Relaxed structures from a DFT study of these cases:
- the Cu-F pair (Cu on Mo's site and F off-centre on a vacant Mo site) in Mo (Im-3m); 108-site supercell
- Cu on Mo's site in Mo (Im-3m); 108-site supercell
- F off-centre on a vacant Mo site in Mo (Im-3m); 108-site supercell

They can include metastable forms, forms that only their symmetry keeps from distorting, and reference structures, such as a clean host or a free molecule. Many lattices were held, and may come from another functional. Learned potentials proposed many of the starting structures, and made any amorphous part.

A supercell with Cu in place of Mo and F in place of Mo (1 Cu, 1 F and 106 Mo atoms), relaxed in r2SCAN:
108
Lattice="0 -9.4647 -9.4647 9.4647 -9.4647 0 -9.4647 -9.4647 0" pbc="T T T"
Mo 3.151 -22.085 -9.461
Mo -6.308 -18.931 -9.46
Mo -0.007 -18.934 -9.457
Mo 3.154 -18.928 -9.456
Mo 6.31 -18.926 -9.461
Mo -6.31 -15.775 -9.46
Mo -3.154 -15.774 -9.462
Mo 0.003 -15.778 -9.459
Mo 3.16 -15.767 -9.457
Mo -3.155 -12.619 -9.458
Mo -0.001 -12.621 -9.462
Mo 0.001 -9.465 -9.46
F -3.22 -22.019 -8.395
Cu -1.439 -23.8 -7.85
Mo 1.538 -23.669 -7.886
Mo -4.762 -20.477 -7.939
Mo -1.552 -20.519 -7.923
Mo 1.579 -20.508 -7.886
Mo 4.732 -20.506 -7.89
Mo -7.884 -17.355 -7.894
Mo -1.576 -17.354 -7.885
Mo 1.578 -17.352 -7.895
Mo 4.734 -17.353 -7.886
Mo -4.732 -17.347 -7.886
Mo 7.894 -17.313 -7.886
Mo -4.743 -14.197 -7.887
Mo -1.578 -14.196 -7.884
Mo 1.579 -14.198 -7.885
Mo 4.744 -14.222 -7.923
Mo -1.578 -11.031 -7.887
Mo 1.572 -11.042 -7.886
Mo 0.004 -22.068 -6.319
Mo -6.307 -18.932 -6.321
Mo -3.15 -18.927 -6.32
Mo -0.004 -18.933 -6.319
Mo 3.153 -18.928 -6.302
Mo -6.305 -15.78 -6.298
Mo -3.152 -15.775 -6.304
Mo 0.007 -15.781 -6.296
Mo 3.159 -15.771 -6.319
Mo 6.294 -15.778 -6.319
Mo -6.31 -12.621 -6.308
Mo -3.154 -12.621 -6.296
Mo 0 -12.622 -6.304
Mo 3.152 -12.624 -6.32
Mo -3.153 -9.464 -6.308
Mo 0.005 -9.469 -6.298
Mo 0.031 -6.341 -6.277
Mo 6.305 -12.614 -6.231
Mo 7.886 -14.196 -4.779
Mo -1.579 -20.508 -4.741
Mo 1.581 -20.512 -4.733
Mo -4.729 -17.356 -4.729
Mo -1.581 -17.352 -4.731
Mo 1.581 -17.356 -4.73
Mo 4.738 -17.355 -4.733
Mo -7.885 -14.198 -4.731
Mo -4.731 -14.198 -4.733
Mo -1.578 -14.196 -4.716
Mo 1.577 -14.193 -4.731
Mo 4.733 -14.196 -4.741
Mo 4.742 -11.051 -4.75
Mo -4.732 -11.042 -4.736
Mo -1.577 -11.044 -4.733
Mo 1.581 -11.045 -4.729
Mo -1.577 -7.89 -4.731
Mo 1.579 -7.889 -4.735
Mo -3.151 -18.931 -3.154
Mo 0.007 -18.921 -3.158
Mo 3.146 -15.781 -3.158
Mo 6.31 -15.771 -3.158
Mo -6.309 -12.623 -3.157
Mo 3.156 -12.624 -3.154
Mo 9.461 -12.62 -3.158
Mo -3.152 -9.465 -3.157
Mo 3.146 -9.456 -3.157
Mo 0.006 -6.316 -3.153
Mo -6.299 -15.765 -3.142
Mo -3.152 -15.767 -3.147
Mo -0.013 -15.762 -3.142
Mo -3.157 -12.618 -3.11
Mo -0.007 -12.622 -3.147
Mo 6.31 -12.619 -3.144
Mo -6.295 -9.48 -3.141
Mo -0.01 -9.475 -3.142
Mo -1.578 -17.353 -1.577
Mo 1.578 -17.352 -1.583
Mo -4.732 -14.194 -1.567
Mo 1.579 -14.197 -1.577
Mo 4.73 -14.196 -1.582
Mo -7.896 -11.039 -1.585
Mo -4.732 -11.042 -1.575
Mo -1.581 -11.043 -1.567
Mo 1.582 -11.046 -1.577
Mo 4.729 -11.038 -1.585
Mo 7.887 -11.04 -1.582
Mo -4.736 -7.878 -1.585
Mo -1.574 -7.88 -1.581
Mo 1.582 -7.892 -1.584
Mo 4.736 -7.892 -1.577
Mo -1.579 -4.731 -1.59
Mo 1.57 -4.736 -1.581
Mo -1.587 -14.188 -1.518
Mo 0.011 -15.785 -0.023
Mo -6.326 -12.618 -0.031
Mo 0.008 -12.609 -0.02
Mo -3.156 -9.449 -0.031
Mo 6.299 -6.318 -0.02

A supercell with Cu in place of Mo and F in place of Mo (1 Cu, 1 F and 106 Mo atoms), relaxed in r2SCAN:
108
Lattice="0 -9.4647 -9.4647 9.4647 -9.4647 0 -9.4647 -9.4647 0" pbc="T T T"
Mo -6.303 -18.924 -9.462
Mo -0.006 -18.933 -9.462
Mo 3.151 -18.932 -9.46
Mo 3.163 -15.777 -9.462
F -4.194 -22.107 -9.442
Cu -1.657 -23.588 -7.961
Mo 1.527 -23.662 -7.887
Mo -1.596 -20.56 -7.896
Mo 1.576 -20.51 -7.89
Mo 4.73 -20.507 -7.89
Mo -7.887 -17.353 -7.892
Mo -1.575 -17.36 -7.886
Mo 1.577 -17.351 -7.892
Mo 4.732 -17.362 -7.889
Mo -4.735 -17.342 -7.887
Mo 7.894 -17.312 -7.884
Mo -4.746 -14.196 -7.888
Mo -1.575 -14.199 -7.885
Mo 1.598 -14.195 -7.889
Mo 4.823 -14.228 -7.856
Mo -1.575 -11.03 -7.886
Mo 1.583 -11.044 -7.889
Mo -4.698 -20.47 -7.846
Mo -0.009 -22.082 -6.318
Mo 3.148 -22.085 -6.312
Mo -6.3 -18.935 -6.318
Mo -3.158 -18.936 -6.316
Mo -0.018 -18.945 -6.323
Mo 3.143 -18.924 -6.305
Mo 6.307 -18.925 -6.309
Mo -6.319 -15.779 -6.305
Mo -3.157 -15.779 -6.305
Mo 0.01 -15.786 -6.298
Mo 3.175 -15.767 -6.318
Mo 6.302 -15.762 -6.323
Mo 9.459 -15.776 -6.308
Mo -3.157 -12.62 -6.311
Mo 0.001 -12.62 -6.31
Mo 3.163 -12.623 -6.308
Mo 6.321 -12.607 -6.263
Mo 0.005 -9.46 -6.303
Mo 7.894 -14.201 -4.772
Mo -1.576 -20.505 -4.725
Mo 1.578 -20.508 -4.732
Mo -4.73 -17.353 -4.731
Mo -1.575 -17.35 -4.734
Mo 1.581 -17.355 -4.73
Mo 4.738 -17.354 -4.731
Mo -7.887 -14.192 -4.732
Mo -4.735 -14.197 -4.743
Mo -1.575 -14.198 -4.724
Mo 1.577 -14.192 -4.733
Mo 4.732 -14.196 -4.723
Mo -4.735 -11.041 -4.744
Mo -1.574 -11.039 -4.739
Mo 1.578 -11.041 -4.73
Mo 4.728 -11.04 -4.721
Mo -1.573 -7.889 -4.73
Mo 1.569 -7.878 -4.742
Mo -3.154 -18.928 -3.157
Mo 0.005 -18.919 -3.165
Mo 3.143 -15.779 -3.16
Mo 6.307 -15.776 -3.16
Mo -6.303 -12.622 -3.16
Mo -3.136 -12.618 -3.164
Mo -0.006 -12.622 -3.152
Mo 3.151 -12.624 -3.152
Mo 6.307 -12.618 -3.151
Mo -3.159 -9.468 -3.152
Mo 3.142 -9.458 -3.161
Mo 0.005 -6.317 -3.16
Mo 0 -3.155 -3.155
Mo -6.3 -15.767 -3.15
Mo -3.158 -15.768 -3.149
Mo -0.018 -15.761 -3.139
Mo -6.296 -9.477 -3.143
Mo -0.016 -9.472 -3.147
Mo -1.576 -17.359 -1.58
Mo 1.578 -17.353 -1.576
Mo -4.698 -14.238 -1.615
Mo 1.576 -14.194 -1.575
Mo 4.73 -14.194 -1.577
Mo -7.883 -11.043 -1.576
Mo -4.697 -11.004 -1.616
Mo -1.583 -11.047 -1.573
Mo 1.577 -11.041 -1.578
Mo 4.727 -11.041 -1.578
Mo 7.887 -11.041 -1.579
Mo -4.735 -7.876 -1.578
Mo -1.574 -7.881 -1.58
Mo 1.578 -7.889 -1.578
Mo 4.728 -7.899 -1.58
Mo -1.575 -4.734 -1.59
Mo 1.583 -4.731 -1.575
Mo -1.596 -14.189 -1.524
Mo -0.009 -15.766 -0.003
Mo 3.148 -15.772 0
Mo -0.011 -12.605 -0.014
Mo 3.145 -12.619 -0.001
Mo 6.302 -12.62 0
Mo -3.136 -9.456 -0.002
Mo 6.307 -9.469 -0.001
Mo 6.321 -6.356 -0.013
Mo -3.157 -6.308 0.001
Mo 0.001 -6.31 0.001
Mo -0.015 -3.155 0
Mo 3.078 -3.154 -0.001
Mo 0 0 0

A supercell with Cu in place of Mo and F in place of Mo (1 Cu, 1 F and 106 Mo atoms), relaxed in r2SCAN:
108
Lattice="0 -9.4647 -9.4647 9.4647 -9.4647 0 -9.4647 -9.4647 0" pbc="T T T"
Mo 3.149 -25.237 -9.463
Mo 3.149 -22.086 -9.463
Mo -3.155 -18.927 -9.46
Mo 6.309 -18.932 -9.46
Mo -3.155 -15.773 -9.464
Mo -3.155 -12.621 -9.464
Cu -1.881 -23.662 -7.887
F 0.503 -23.662 -7.887
Mo -1.581 -20.55 -7.887
Mo -4.734 -20.507 -7.887
Mo 1.607 -20.499 -7.887
Mo 4.733 -20.511 -7.887
Mo -7.858 -17.36 -7.887
Mo -1.577 -17.363 -7.887
Mo 1.575 -17.353 -7.887
Mo 4.731 -17.352 -7.887
Mo -4.732 -17.348 -7.887
Mo 7.884 -17.308 -7.887
Mo -4.761 -14.197 -7.887
Mo -1.583 -14.197 -7.887
Mo 1.581 -14.197 -7.887
Mo 4.752 -14.197 -7.887
Mo -1.577 -11.031 -7.887
Mo 1.575 -11.041 -7.887
Mo 0.049 -22.074 -6.3
Mo 3.149 -22.086 -6.312
Mo -3.155 -18.927 -6.315
Mo -0.004 -18.93 -6.31
Mo 3.157 -18.925 -6.31
Mo 6.309 -18.932 -6.315
Mo -9.415 -15.784 -6.3
Mo -6.316 -15.772 -6.312
Mo -3.155 -15.773 -6.311
Mo -0.004 -15.776 -6.308
Mo 3.152 -15.776 -6.309
Mo 6.294 -15.799 -6.286
Mo -3.155 -12.621 -6.311
Mo -0.004 -12.618 -6.308
Mo 3.152 -12.618 -6.309
Mo 6.294 -12.595 -6.286
Mo -0.004 -9.464 -6.31
Mo 3.157 -9.469 -6.31
Mo 7.884 -14.197 -4.776
Mo -1.568 -20.519 -4.744
Mo 1.56 -20.52 -4.746
Mo -1.588 -17.359 -4.725
Mo 1.575 -17.359 -4.725
Mo 4.733 -17.361 -4.723
Mo -4.749 -17.347 -4.738
Mo -7.858 -14.197 -4.724
Mo -4.732 -14.197 -4.736
Mo -1.577 -14.197 -4.721
Mo 1.575 -14.197 -4.731
Mo 4.731 -14.197 -4.732
Mo -4.749 -11.048 -4.738
Mo -1.588 -11.035 -4.725
Mo 1.575 -11.035 -4.725
Mo 4.733 -11.033 -4.723
Mo -1.568 -7.875 -4.744
Mo 1.56 -7.874 -4.746
Mo -3.151 -18.929 -3.155
Mo 0 -18.929 -3.155
Mo -3.155 -15.77 -3.158
Mo -0.004 -15.774 -3.154
Mo 3.157 -15.774 -3.159
Mo 6.309 -15.77 -3.152
Mo -6.307 -12.62 -3.151
Mo -3.155 -12.624 -3.158
Mo -0.004 -12.62 -3.154
Mo 3.157 -12.62 -3.159
Mo 6.309 -12.624 -3.152
Mo 9.461 -12.62 -3.156
Mo -6.309 -9.465 -3.155
Mo -3.151 -9.465 -3.155
Mo 0 -9.465 -3.155
Mo 3.156 -9.465 -3.155
Mo -0.004 -6.309 -3.156
Mo 3.157 -6.309 -3.151
Mo -1.568 -17.34 -1.565
Mo 1.56 -17.339 -1.564
Mo -4.734 -14.197 -1.578
Mo 1.607 -14.197 -1.586
Mo 4.733 -14.197 -1.574
Mo -1.568 -11.054 -1.565
Mo 1.56 -11.055 -1.564
Mo -7.89 -11.035 -1.585
Mo -4.732 -11.033 -1.587
Mo 4.716 -11.048 -1.572
Mo 7.877 -11.035 -1.585
Mo -4.749 -7.882 -1.572
Mo -1.588 -7.895 -1.585
Mo 1.575 -7.894 -1.585
Mo 4.733 -7.897 -1.587
Mo -1.577 -4.732 -1.589
Mo 1.575 -4.732 -1.579
Mo -1.581 -14.197 -1.534
Mo 0.049 -15.784 -0.01
Mo -3.171 -12.595 -0.024
Mo 0.049 -12.61 -0.01
Mo -6.307 -9.469 0.001
Mo -0.004 -9.466 0.001
Mo 3.157 -9.46 0.001
Mo 9.461 -9.464 0.001
Mo -0.004 -6.312 -0.002
Mo 3.152 -6.311 -0.001
Mo 6.294 -6.334 -0.024
Mo -0.004 -3.153 -0.002
Mo 3.152 -3.154 -0.001

A supercell with Cu in place of Mo and F in place of Mo (1 Cu, 1 F and 106 Mo atoms), relaxed in r2SCAN:
108
Lattice="0 -9.4647 -9.4647 9.4647 -9.4647 0 -9.4647 -9.4647 0" pbc="T T T"
Mo 3.155 -22.087 -9.463
Mo -6.313 -18.938 -9.462
Mo 3.154 -18.929 -9.462
Mo -6.309 -15.776 -9.463
Mo -0.001 -15.774 -9.46
Mo 3.159 -15.769 -9.463
Mo 1.525 -23.661 -7.887
Cu -1.596 -23.648 -7.887
F -4.675 -21.565 -7.887
Mo -1.554 -20.522 -7.887
Mo 1.578 -20.509 -7.887
Mo 4.732 -20.516 -7.887
Mo -7.883 -17.357 -7.887
Mo -4.731 -17.395 -7.887
Mo -1.582 -17.367 -7.887
Mo 1.579 -17.35 -7.887
Mo 4.731 -17.371 -7.887
Mo 7.883 -17.305 -7.887
Mo 4.779 -14.286 -7.887
Mo -4.744 -14.21 -7.887
Mo -1.578 -14.201 -7.887
Mo 1.588 -14.19 -7.887
Mo -1.579 -11.033 -7.887
Mo 1.572 -11.026 -7.887
Mo 0.017 -22.079 -6.298
Mo -3.129 -22.032 -6.259
Mo -3.155 -18.937 -6.309
Mo 0.006 -18.926 -6.306
Mo 3.154 -18.929 -6.313
Mo -6.309 -15.776 -6.312
Mo -3.156 -15.775 -6.31
Mo -0.001 -15.774 -6.314
Mo 3.159 -15.769 -6.311
Mo 6.299 -15.779 -6.303
Mo -6.309 -12.622 -6.311
Mo -3.157 -12.621 -6.309
Mo -0.009 -12.621 -6.308
Mo 3.118 -12.587 -6.273
Mo -3.154 -9.464 -6.31
Mo -0.008 -9.463 -6.308
Mo 3.152 -9.474 -6.313
Mo 0.009 -6.32 -6.307
Mo 7.883 -14.189 -4.791
Mo -1.584 -20.512 -4.738
Mo 1.574 -20.511 -4.732
Mo -4.736 -17.356 -4.733
Mo -1.588 -17.365 -4.742
Mo 4.734 -17.352 -4.734
Mo 1.571 -17.348 -4.719
Mo -7.89 -14.21 -4.727
Mo -4.731 -14.2 -4.733
Mo -1.57 -14.21 -4.714
Mo 1.586 -14.184 -4.74
Mo 4.734 -14.19 -4.73
Mo -4.735 -11.041 -4.733
Mo -1.576 -11.048 -4.728
Mo 1.582 -11.043 -4.733
Mo 4.731 -11.02 -4.719
Mo -1.567 -7.885 -4.723
Mo 1.587 -7.901 -4.745
Mo -0.001 -22.077 -3.157
Mo -0.002 -18.924 -3.155
Mo 3.153 -18.926 -3.162
Mo -6.306 -15.771 -3.156
Mo -3.158 -15.773 -3.153
Mo 0 -15.772 -3.155
Mo 3.158 -15.771 -3.154
Mo 6.306 -15.773 -3.156
Mo -6.309 -12.625 -3.164
Mo -3.153 -12.621 -3.159
Mo -0.001 -12.613 -3.153
Mo 6.311 -12.621 -3.151
Mo -3.149 -9.461 -3.162
Mo -0.002 -9.46 -3.155
Mo 0 -6.308 -3.154
Mo -3.149 -18.926 -3.148
Mo 3.155 -12.625 -3.145
Mo 3.153 -9.462 -3.148
Mo -1.567 -17.35 -1.587
Mo 1.587 -17.366 -1.565
Mo -4.73 -14.19 -1.579
Mo 1.575 -14.21 -1.583
Mo 4.734 -14.2 -1.577
Mo -7.882 -11.043 -1.576
Mo -4.734 -11.02 -1.591
Mo -1.584 -11.048 -1.571
Mo 1.574 -11.047 -1.578
Mo 4.729 -11.041 -1.576
Mo 7.889 -11.048 -1.581
Mo -4.736 -7.891 -1.577
Mo -1.588 -7.901 -1.568
Mo 1.571 -7.883 -1.59
Mo 4.734 -7.887 -1.575
Mo -1.57 -4.745 -1.596
Mo 1.586 -4.72 -1.57
Mo -1.581 -14.189 -1.519
Mo -3.129 -12.567 -0.051
Mo 0.009 -15.785 -0.003
Mo -6.346 -12.587 -0.037
Mo 0.017 -12.614 -0.011
Mo -3.155 -9.472 -0.001
Mo 0.006 -9.461 -0.004
Mo 6.311 -9.464 0
Mo 9.457 -9.463 -0.001
Mo -3.156 -6.31 0
Mo 6.299 -6.315 -0.007
Mo -3.157 -3.156 0
Mo -0.009 -3.157 -0.001
